Simulation summary

Task: estimate the r²SCAN result for the Sc-Pd-Zn compound Sc3Pd12Zn in P4/mmm.
Answer: dNN(Pd–Pd) 2.74 Å, nearest-neighbour Pd–Zn distance 2.74 Å and nearest-neighbour Sc–Pd distance 2.79 Å

Task: estimate the r²SCAN result for YFe3Si2 (yttrium iron silicide) in P6/mmm.
Answer: interband ε2 at 0.5 eV 58, interband ε2 at 0.75 eV 67, interband ε2 at 1 eV 42, interband ε2 at 1.25 eV 30, interband ε2 at 1.5 eV 28 and interband ε2 at 2 eV 22